Simulation summary

When Sc3Sn (space group Pm-3m) (fixed Ti3Sn cell) is calculated with DFT (r2SCAN), the average DOS within approximately ±0.2 eV of the Fermi level is 1.499 states/eV per atom, the average vF is 2.257 10⁵ m/s, the G_VRH is 52.09 GPa, the VRH Young's modulus is 140.4 GPa, the C11 is 185.9 GPa and the C12 is 137.0 GPa. We ran hybrid DFT (HSE06) on In2Ni3PdZr2 (space group P-4m2) and found that its average DOS within approximately ±0.2 eV of the Fermi level is 0.566 states/eV per atom.